{"formula": "free pair of neutral barium and tantalum atoms", "case": "lowest-energy electronic state found", "xc": "scalar-relativistic r2SCAN", "E(HOMO) at a distance of 1.5 Å [eV]": -2.96, "E(HOMO) at a distance of 1.6 Å [eV]": -2.94, "E(HOMO) at a distance of 1.8 Å [eV]": -2.80, "E(HOMO) at a distance of 2 Å [eV]": -3.19, "E(HOMO) at a distance of 2.2 Å [eV]": -3.25, "E(HOMO) at a distance of 2.4 Å [eV]": -3.01}
{"formula": "free pair of neutral rhodium and palladium atoms", "case": "lowest-energy electronic state found", "xc": "scalar-relativistic r2SCAN", "E(HOMO) at a distance of 0.35 Å [eV]": -4.63, "E(HOMO) at a distance of 0.4 Å [eV]": -4.32, "E(HOMO) at a distance of 0.45 Å [eV]": -4.37, "E(HOMO) at a distance of 0.5 Å [eV]": -4.80, "E(HOMO) at a distance of 0.6 Å [eV]": -4.70, "E(HOMO) at a distance of 0.7 Å [eV]": -4.60}
{"formula": "free pair of neutral zirconium and xenon atoms", "case": "lowest-energy electronic state found", "xc": "scalar-relativistic r2SCAN", "E(HOMO) at a distance of 0.35 Å [eV]": -4.82, "E(HOMO) at a distance of 0.4 Å [eV]": -4.38, "E(HOMO) at a distance of 0.45 Å [eV]": -4.43, "E(HOMO) at a distance of 0.5 Å [eV]": -3.92, "E(HOMO) at a distance of 0.6 Å [eV]": -2.94, "E(HOMO) at a distance of 0.7 Å [eV]": -3.52}
{"formula": "free pair of neutral tantalum and platinum atoms", "case": "lowest-energy electronic state found", "xc": "scalar-relativistic r2SCAN", "E(HOMO) at a distance of 1.6 Å [eV]": -3.87, "E(HOMO) at a distance of 1.8 Å [eV]": -4.06, "E(HOMO) at a distance of 2 Å [eV]": -4.27}
{"formula": "an isolated pair of neutral Hg and Pb atoms", "case": "lowest electronic state found", "xc": "scalar-relativistic r2SCAN", "E(HOMO) at a distance of 0.45 Å [eV]": -4.51, "E(HOMO) at a distance of 0.5 Å [eV]": -3.47, "E(HOMO) at a distance of 0.6 Å [eV]": -2.98, "E(HOMO) at a distance of 0.7 Å [eV]": -3.76, "E(HOMO) at a distance of 0.8 Å [eV]": -4.55, "E(HOMO) at a distance of 0.9 Å [eV]": -5.93}
{"formula": "free pair of neutral strontium and osmium atoms", "case": "lowest-energy electronic state found", "xc": "scalar-relativistic r2SCAN", "E(HOMO) at a distance of 0.35 Å [eV]": -3.31, "E(HOMO) at a distance of 0.4 Å [eV]": -3.77, "E(HOMO) at a distance of 0.45 Å [eV]": -3.81, "E(HOMO) at a distance of 0.5 Å [eV]": -4.10, "E(HOMO) at a distance of 0.6 Å [eV]": -3.63, "E(HOMO) at a distance of 0.7 Å [eV]": -3.71}
{"formula": "free pair of neutral argon and rubidium atoms", "case": "lowest-energy electronic state found", "xc": "scalar-relativistic r2SCAN", "E(HOMO) at a distance of 3 Å [eV]": -2.33, "E(HOMO) at a distance of 3.25 Å [eV]": -2.35, "E(HOMO) at a distance of 3.5 Å [eV]": -2.38}
{"formula": "an isolated pair of neutral Ne and Ta atoms", "case": "lowest electronic state found", "xc": "scalar-relativistic r2SCAN", "E(HOMO) at a distance of 0.6 Å [eV]": -2.81, "E(HOMO) at a distance of 0.7 Å [eV]": -3.51, "E(HOMO) at a distance of 0.8 Å [eV]": -3.17, "E(HOMO) at a distance of 0.9 Å [eV]": -4.11, "E(HOMO) at a distance of 1 Å [eV]": -3.34, "E(HOMO) at a distance of 1.1 Å [eV]": -2.90}